Computed values

DFT-LDA run on Hg₆SeTe₅ (space group P3m1), +3.6% shear strain between [1-100] and [0001] finished: energy relative to the unstrained cell = 1.638 meV/atom, shear stress = 0.442 GPa
MACE-MPA-0 (machine-learned potential) run on La₂YAl₃O₉ (space group Cmmm), +1% biaxial strain in the (001) plane finished: energy relative to the unstrained cell = 2.453 meV/atom, mean in-plane stress, positive in tension = 3.574 GPa
PET-MAD-S 1.6 (machine-learned potential) run on Ti₄Co₇Ge₆ (space group Im-3m), +1% uniaxial strain along [111] finished: energy relative to the unstrained cell = 1.086 meV/atom, uniaxial stress, positive in tension = 2.669 GPa
Stillinger-Weber (force field) run on Hg2Zn2S3Se (space group P3m1), +2.4% biaxial strain in the (11-20) plane finished: energy relative to the unstrained cell = 9.140 meV/atom, mean in-plane stress, positive in tension = 2.524 GPa
DFT (PBE) run on w-BN (space group P63mc), +2% biaxial strain in the (0001) plane finished: energy relative to the unstrained cell = 14.69 meV/atom, mean in-plane stress, positive in tension = 19.09 GPa
Vashishta (force field) run on high quartz (SiO₂), +1% uniaxial strain along [0001], other dimensions held finished: energy relative to the unstrained cell = 0.335 meV/atom, uniaxial stress, positive in tension = 0.805 GPa
DFT (PBE) run on K₂NaAlF₆ (space group Fm-3m), +1.5% biaxial strain in the (111) plane finished: energy relative to the unstrained cell = 1.200 meV/atom, mean in-plane stress, positive in tension = 1.263 GPa
EAM (force field) run on CoNi₃ (space group R-3m), +3% biaxial strain in the (0001) plane finished: energy relative to the unstrained cell = 16.89 meV/atom, mean in-plane stress, positive in tension = 8.149 GPa
SevenNet-l3i5+D3(BJ) (machine-learned potential) run on Sc3InN4 (space group P21/m), +1.5% uniaxial strain along [100] finished: energy relative to the unstrained cell = 2.328 meV/atom, uniaxial stress, positive in tension = 4.255 GPa
DFT (PBEsol) run on HgZnTe₂ (space group P-4m2), -2.25% uniaxial strain along [110], other dimensions held finished: energy relative to the unstrained cell = 3.186 meV/atom, uniaxial stress, positive in tension = -1.418 GPa
PET-OMat-S+D3(BJ) (machine-learned potential) run on Cs₂HfCl₆ (space group Fm-3m), +3% biaxial strain in the (110) plane, other dimensions held finished: energy relative to the unstrained cell = 4.289 meV/atom, mean in-plane stress, positive in tension = 0.668 GPa
PET-OMat-S (machine-learned potential) run on AgAu₂ (space group Immm), -3% biaxial strain in the (001) plane finished: energy relative to the unstrained cell = 11.88 meV/atom, mean in-plane stress, positive in tension = -3.441 GPa
Stillinger-Weber (force field) run on Cd₂ZnSe₃ (space group I-4m2), -3% biaxial strain in the (001) plane, other dimensions held finished: energy relative to the unstrained cell = 20.78 meV/atom, mean in-plane stress, positive in tension = -4.487 GPa
PET-OMAD-S (machine-learned potential) run on HfMoN₂ (space group P-6m2), -0.75% biaxial strain in the (0001) plane finished: energy relative to the unstrained cell = 1.638 meV/atom, mean in-plane stress, positive in tension = -3.332 GPa
CHGNet 0.3.0 (machine-learned potential) run on CoRu₃Si₄ (space group Pm), +1.5% uniaxial strain along [100] finished: energy relative to the unstrained cell = 0.717 meV/atom, uniaxial stress, positive in tension = 0.981 GPa
PET-OMAD-S (machine-learned potential) run on hexagonal close-packed Tc, +2.4% uniaxial strain along [1-100], other dimensions held finished: energy relative to the unstrained cell = 8.339 meV/atom, uniaxial stress, positive in tension = 8.243 GPa
GFN1-xTB (tight binding) run on 3C-SiC (space group F-43m), +1.5% biaxial strain in the (001) plane finished: energy relative to the unstrained cell = 5.429 meV/atom, mean in-plane stress, positive in tension = 5.076 GPa
MACE-MPA-0 (machine-learned potential) run on WVN2 (space group P63/mmc), +1.2% uniaxial strain along [11-20] finished: energy relative to the unstrained cell = 1.865 meV/atom, uniaxial stress, positive in tension = 5.256 GPa
MACE-MPA-0 (machine-learned potential) run on Si₂GeO₆ (space group C2), -0.8% biaxial strain in the (010) plane finished: energy relative to the unstrained cell = 0.644 meV/atom, mean in-plane stress, positive in tension = -0.947 GPa
MACE-MPA-0+D3(BJ) (machine-learned potential) run on Ba₂MnMoO₆ (space group Fm-3m), +4.5% biaxial strain in the (001) plane finished: energy relative to the unstrained cell = 28.40 meV/atom, mean in-plane stress, positive in tension = 6.871 GPa
DFT-LDA run on NaInS₂ (space group R-3m), +1.2% biaxial strain in the (0001) plane finished: energy relative to the unstrained cell = 2.411 meV/atom, mean in-plane stress, positive in tension = 1.567 GPa
r2SCAN meta-GGA run on HfSnS₂Se₂, two-dimensional crystal, +1.5% uniaxial strain along a shortest lattice vector, other dimensions held finished: energy relative to the unstrained cell = 2.171 meV/atom, uniaxial stress, positive in tension = 1.127 N/m
DFT (PBE) run on Ba₂Sr₂MoRuO₈ (space group Amm2), +2% biaxial strain in the (001) plane, other dimensions held finished: energy relative to the unstrained cell = 11.17 meV/atom, mean in-plane stress, positive in tension = 5.678 GPa
PET-OMat-S (machine-learned potential) run on MnCoC2O6 (space group R-3), -2.25% biaxial strain in the (0001) plane finished: energy relative to the unstrained cell = 7.961 meV/atom, mean in-plane stress, positive in tension = -5.644 GPa
MACE-MPA-0 (machine-learned potential) run on alpha-Ga2O3 (space group R-3c), +1.2% uniaxial strain along [0001] finished: energy relative to the unstrained cell = 1.110 meV/atom, uniaxial stress, positive in tension = 2.981 GPa
rigid-ion Morse (force field) run on cubic SrTiO₃, +2.4% uniaxial strain along [111], other dimensions held finished: energy relative to the unstrained cell = 7.013 meV/atom, uniaxial stress, positive in tension = 7.600 GPa
PBE+D3(BJ) run on Sn4GeS5Se5 (space group P3m1), -3% biaxial strain in the (0001) plane finished: energy relative to the unstrained cell = 19.36 meV/atom, mean in-plane stress, positive in tension = -4.555 GPa
PET-MAD-S 1.6 (machine-learned potential) run on Ag₂NiSn (space group P4/nmm), +1% biaxial strain in the (110) plane finished: energy relative to the unstrained cell = 0.713 meV/atom, mean in-plane stress, positive in tension = 0.718 GPa
GFN1-xTB (tight binding) run on Pb₃CdTe₄ (space group Imma), -0.8% biaxial strain in the (100) plane finished: energy relative to the unstrained cell = 2.574 meV/atom, mean in-plane stress, positive in tension = -1.878 GPa
DFT (PBE) run on alpha-KHF₂, -0.75% uniaxial strain along [100] finished: energy relative to the unstrained cell = 0.167 meV/atom, uniaxial stress, positive in tension = -0.263 GPa
DFT (PBEsol) run on InGaAl2O6 (space group R3), -0.75% biaxial strain in the (0001) plane finished: energy relative to the unstrained cell = 1.780 meV/atom, mean in-plane stress, positive in tension = -3.564 GPa
PET-OMat-S (machine-learned potential) run on PtSi₅C₅Sn (space group P3m1), +0.8% uniaxial strain along [1-100] finished: energy relative to the unstrained cell = 0.684 meV/atom, uniaxial stress, positive in tension = 2.233 GPa